Calculated properties

Ga2AlP3 [No. 156], neutral Ga-site vacancy (V_{Ga}) (site 2 of 2), cell size N_atoms = 24; PBE; average outward displacement of the defect's nearest neighbors -0.048 Å; maximum change in position of a host atom 0.052 Å
CdZnSSe [No. 25], neutral S-site vacancy (V_{S}), cell size N_atoms = 32; PBE; average outward displacement of the defect's nearest neighbors -0.074 Å; maximum change in position of a host atom 0.694 Å
MgPbO2 [P4mm], neutral Mg vacancy (site 1 of 3), 24-atom cell; rev-vdW-DF2; average outward displacement of the defect's nearest neighbors 0.034 Å
Si2CGe [No. 156], neutral C-site vacancy (V_{C}), cell size N_atoms = 36; PBE; average outward displacement of the defect's nearest neighbors -0.253 Å; maximum change in position of a host atom 1.579 Å